NiAs-type IrSn, (11-20) biaxial strain, ε = +1% by HSE06 → density of states within about 0.2 eV of the Fermi energy 0.287 states/eV per atom, mean Fermi speed 10.49 10⁵ m/s, E(ε) − E(0) 2.589 meV per atom, half-trace of the in-plane stress tensor (compression negative) 2.074 GPa
Sc3MnIn2 in P4/mmm by HSE06 → density of states within about 0.2 eV of the Fermi energy 0.516 states/eV per atom, highest spin moment of any atom 4.426 μ_B
PdNiAgIn2 in P3m1, under an applied pressure of 12 GPa by r2SCAN → density of states within about 0.2 eV of the Fermi energy 0.485 states/eV per atom, intraband plasma frequency ωp (isotropic average) 6.758 eV, intraband plasma energy for polarisation parallel to the basal plane 7.074 eV, bare c-axis plasma frequency ωp,c 6.076 eV, bulk resistivity × MFP, directional mean 8.793 10⁻¹⁶ Ω m², basal-plane ρλ 8.437 10⁻¹⁶ Ω m²
ZrWN in Imma, fixed TiWN cell by r2SCAN → density of states within about 0.2 eV of the Fermi energy 0.351 states/eV per atom, intraband plasma frequency ωp (isotropic average) 4.773 eV, bulk resistivity × MFP, directional mean 12.72 10⁻¹⁶ Ω m²
B11 TiAu in P4/nmm, under uniaxial strain of +2.4% in the [001] direction, other dimensions fixed by rMS-RPBEl → density of states within about 0.2 eV of the Fermi energy 0.525 states/eV per atom, mean Fermi speed 4.319 10⁵ m/s, E(ε) − E(0) 5.636 meV per atom, uniaxial stress σ (positive in tension) 4.541 GPa
W2VC3 in Cm by HSE06 → density of states within about 0.2 eV of the Fermi energy 0.459 states/eV per atom
Ca3Cu2Ga in P4/mmm by r2SCAN → density of states within about 0.2 eV of the Fermi energy 0.624 states/eV per atom, arithmetic mean of the Voigt and Reuss shear moduli 23.88 GPa, VRH-averaged elastic modulus E 60.13 GPa, elastic stiffness coefficient c11 64.03 GPa, elastic stiffness coefficient c12 29.24 GPa, elastic stiffness coefficient c13 29.60 GPa
MgCu2Al3 in P4/mmm by HSE06 → density of states within about 0.2 eV of the Fermi energy 0.251 states/eV per atom
NiAs-type CoS in P63/mmc by LDA → density of states within about 0.2 eV of the Fermi energy 0.793 states/eV per atom, mean Fermi speed 3.226 10⁵ m/s
NiAs-type ScTe in P6_3/mmc, (11-20) biaxial strain, ε = +2% by LDA → density of states within about 0.2 eV of the Fermi energy 0.827 states/eV per atom, mean Fermi speed 3.106 10⁵ m/s, E(ε) − E(0) 8.210 meV per atom, half-trace of the in-plane stress tensor (compression negative) 2.600 GPa
LuZrTi2P2 in I4mm, (001) biaxial strain, ε = +0.75% by r2SCAN+D3(BJ) → density of states within about 0.2 eV of the Fermi energy 0.688 states/eV per atom, E(ε) − E(0) 1.727 meV per atom, half-trace of the in-plane stress tensor (compression negative) 2.171 GPa
AuMgCu2 in P4/mmm by OFR2 → density of states within about 0.2 eV of the Fermi energy 0.309 states/eV per atom, mean Fermi speed 9.717 10⁵ m/s
Nb3Pd2 in I4/mmm, (001) biaxial strain, ε∥ = +3%, ε⊥ = 0 by HSE06 → density of states within about 0.2 eV of the Fermi energy 0.713 states/eV per atom, E(ε) − E(0) 38.93 meV per atom, half-trace of the in-plane stress tensor (compression negative) 11.87 GPa
ZrAgAl in P-6m2, -1.5% [0001] uniaxial strain by HSE06 → density of states within about 0.2 eV of the Fermi energy 0.472 states/eV per atom, mean Fermi speed 4.683 10⁵ m/s, E(ε) − E(0) 1.131 meV per atom, uniaxial stress σ (positive in tension) -1.468 GPa
PdAu2Sn4 in R-3m, +1% uniaxial strain along [0001] by r2SCAN → density of states within about 0.2 eV of the Fermi energy 0.399 states/eV per atom, E(ε) − E(0) 0.416 meV per atom, uniaxial stress σ (positive in tension) 0.675 GPa
AlB2-type HfB2 in P6/mmm, +1.5% uniaxial strain along [11-20] by rev-vdW-DF2 → density of states within about 0.2 eV of the Fermi energy 0.097 states/eV per atom, E(ε) − E(0) 3.864 meV per atom, uniaxial stress σ (positive in tension) 8.171 GPa
W3Ti in P4/mmm by PBEsol → density of states within about 0.2 eV of the Fermi energy 0.874 states/eV per atom, mean Fermi speed 5.081 10⁵ m/s, arithmetic mean of the Voigt and Reuss shear moduli 86.26 GPa, VRH-averaged elastic modulus E 233.6 GPa, elastic stiffness coefficient c11 372.8 GPa, elastic stiffness coefficient c12 214.5 GPa
NbAgGa2 in P4/mmm by SCAN → density of states within about 0.2 eV of the Fermi energy 0.250 states/eV per atom
YCuP in P-6m2 by LDA → density of states within about 0.2 eV of the Fermi energy 0.476 states/eV per atom, mean Fermi speed 4.552 10⁵ m/s
Ti4AlC2Se in P-6m2 by AM05 → density of states within about 0.2 eV of the Fermi energy 0.256 states/eV per atom
CoGa2Al6 in P-62m by r2SCAN → density of states within about 0.2 eV of the Fermi energy 0.245 states/eV per atom
Ga5NAs4 in Imm2 by LDA → density of states within about 0.2 eV of the Fermi energy 0.020 states/eV per atom
Ga in Cmcm, under an applied pressure of 3 GPa by PBEsol → density of states within about 0.2 eV of the Fermi energy 0.354 states/eV per atom, mean Fermi speed 14.95 10⁵ m/s
RbKHgP in P63mc by r2SCAN → density of states within about 0.2 eV of the Fermi energy 0.729 states/eV per atom
SrLaZnIn in F-43m by AM05 → density of states within about 0.2 eV of the Fermi energy 0.733 states/eV per atom, mean Fermi speed 3.077 10⁵ m/s
TiMo5 in Cmmm, on the lattice of VMo5 by WC → density of states within about 0.2 eV of the Fermi energy 0.465 states/eV per atom
MgIn3O in Pm-3m by LDA → density of states within about 0.2 eV of the Fermi energy 0.453 states/eV per atom, elastic stiffness coefficient c11 49.76 GPa, elastic stiffness coefficient c12 59.80 GPa, elastic stiffness coefficient c44 -9.80 GPa
Y2InO in R-3m by AM05 → density of states within about 0.2 eV of the Fermi energy 0.367 states/eV per atom, mean Fermi speed 4.875 10⁵ m/s
Hf2C in P-31m by HSE06 → density of states within about 0.2 eV of the Fermi energy 0.643 states/eV per atom
TaTi2W2Mo in Amm2 by LDA → density of states within about 0.2 eV of the Fermi energy 1.089 states/eV per atom
Ir3CuAl4 in P4/mmm by r2SCAN → density of states within about 0.2 eV of the Fermi energy 0.206 states/eV per atom
SrAlF6 in Fm-3m, (001) biaxial strain, ε = +2.4% by OFR2 → density of states within about 0.2 eV of the Fermi energy 1.703 states/eV per atom, E(ε) − E(0) 8.020 meV per atom, half-trace of the in-plane stress tensor (compression negative) 2.951 GPa